Calculated properties

Calculations on a defect pair of an interstitial copper atom and barium on the hafnium site in monoclinic hafnium oxide (charge +1, spin 1, about C1 symmetry, nucleus: Ba with 8 O at 2.38 to 3.25 Å, part of the defect, 3.16 Å from the atom with the most spin) with DD-PBE0 on HSE06 geometries yield a Ba-137 NQCC of -125 MHz and a net spin within the atom's Voronoi cell of 0.023 electrons.